* CuGaSe4Si [I-4, no. 82]: DFT-r2SCAN VBM shift per unit temperature at 300 K excluding lattice expansion 0.16 meV/K, VBM ZPR (fixed lattice) 32 meV, fixed-lattice ΔE_VBM(300 K) 64 meV
* O3Te [R-3c, no. 167]: DFT-r2SCAN temperature derivative of the conduction band minimum energy at 300 K without thermal expansion -0.14 meV/K, fixed-lattice zero-point renormalisation of the conduction band edge -135 meV, conduction band edge shift at 300 K (fixed lattice) -155 meV
* Cu2BeSnS4 [I-42m]: DFT-r2SCAN temperature derivative of the conduction band minimum energy at 300 K without thermal expansion -0.15 meV/K, fixed-lattice zero-point renormalisation of the conduction band edge -43 meV, conduction band edge shift at 300 K (fixed lattice) -68 meV
* wurtzite-stannite Cu2HgGeS4 [Pmn21]: DFT-r2SCAN VBM shift per unit temperature at 300 K excluding lattice expansion -0.02 meV/K, VBM ZPR (fixed lattice) 16 meV, fixed-lattice ΔE_VBM(300 K) 6 meV
* Li2O [Fm-3m]: DFT-r2SCAN VBM shift per unit temperature at 300 K excluding lattice expansion 0.18 meV/K, VBM ZPR (fixed lattice) 357 meV, fixed-lattice ΔE_VBM(300 K) 375 meV
* AlSiP [R3m]: DFT-r2SCAN temperature derivative of the conduction band minimum energy at 300 K without thermal expansion -0.14 meV/K, fixed-lattice zero-point renormalisation of the conduction band edge -41 meV, conduction band edge shift at 300 K (fixed lattice) -67 meV
* ordered CdTe0.25Se0.75 [P-43m, no. 215]: DFT-r2SCAN temperature derivative of the conduction band minimum energy at 300 K without thermal expansion -0.11 meV/K, fixed-lattice zero-point renormalisation of the conduction band edge -17 meV, conduction band edge shift at 300 K (fixed lattice) -43 meV
* O4SiZr [I4_1/amd, no. 141]: DFT-r2SCAN VBM shift per unit temperature at 300 K excluding lattice expansion 0.29 meV/K, VBM ZPR (fixed lattice) 295 meV, fixed-lattice ΔE_VBM(300 K) 336 meV
* Al2Ca5Sb6 [Pbam, no. 55]: DFT-r2SCAN VBM shift per unit temperature at 300 K excluding lattice expansion 0.02 meV/K, VBM ZPR (fixed lattice) 16 meV, fixed-lattice ΔE_VBM(300 K) 19 meV
* beta-ZnP2 [P21/c]: DFT-r2SCAN VBM shift per unit temperature at 300 K excluding lattice expansion 0.11 meV/K, VBM ZPR (fixed lattice) 26 meV, fixed-lattice ΔE_VBM(300 K) 46 meV
* ordered Hg0.5Cd0.5Te [P-4m2, no. 115]: DFT-r2SCAN VBM shift per unit temperature at 300 K excluding lattice expansion 0.06 meV/K, VBM ZPR (fixed lattice) 13 meV, fixed-lattice ΔE_VBM(300 K) 14 meV
* CaSbSr [I4/mmm, no. 139]: DFT-r2SCAN VBM shift per unit temperature at 300 K excluding lattice expansion 0.18 meV/K, VBM ZPR (fixed lattice) 31 meV, fixed-lattice ΔE_VBM(300 K) 70 meV
* AgCdCuSe4Si [I-4, no. 82]: DFT-r2SCAN VBM shift per unit temperature at 300 K excluding lattice expansion 0.02 meV/K, VBM ZPR (fixed lattice) 21 meV, fixed-lattice ΔE_VBM(300 K) 20 meV
* IO2PbSb [Cmcm, no. 63]: DFT-r2SCAN temperature derivative of the conduction band minimum energy at 300 K without thermal expansion -0.14 meV/K, fixed-lattice zero-point renormalisation of the conduction band edge -72 meV, conduction band edge shift at 300 K (fixed lattice) -91 meV
* As2Ca2Cd [Cmc2_1, no. 36]: DFT-r2SCAN VBM shift per unit temperature at 300 K excluding lattice expansion 0.07 meV/K, VBM ZPR (fixed lattice) 22 meV, fixed-lattice ΔE_VBM(300 K) 36 meV
* wurtzite CdSe [P63mc]: DFT-r2SCAN temperature derivative of the conduction band minimum energy at 300 K without thermal expansion -0.15 meV/K, fixed-lattice zero-point renormalisation of the conduction band edge -18 meV, conduction band edge shift at 300 K (fixed lattice) -56 meV